| Formula | Symmetry | System | Theory | Result | lab value |
|---|---|---|---|---|---|
| Nb<sub>3</sub>B<sub>2</sub> (101) | No. 127 | 7.2 Å film | HSE06 | workfunction 3.67 eV | Nb3B2 (P4/mbm): work function = 3.37 eV (298 K) |
| In<sub>5</sub>Al<sub>3</sub>P<sub>8</sub> | No. 8 | neutral interstitial Cu, 32-atom cell | r2SCAN | maximum atomic displacement in the host lattice 0.080 Å | - |
| CaMgCu | P21/c | (010) surface, 8.5 Å film | LDA | workfunction 3.23 eV | - |
| Ti<sub>2</sub>SnN (11-20) | No. 160 | 7.7 Å film | HSE12s | calculated band gap 0.00 eV | - |